Computed values

Calculations on the band of the bend of OH bonded to Si (the lower in wavenumber of 2 such; 3 modes per cell) on α-quartz SiO2(0001), geminal silanol density 9.7 nm⁻² (simulation cell of 1.4 nm²) with rev-vdW-DF2 (remark: not checked against measurements) yield an out-of-plane IR intensity per cell of 180 km/mol.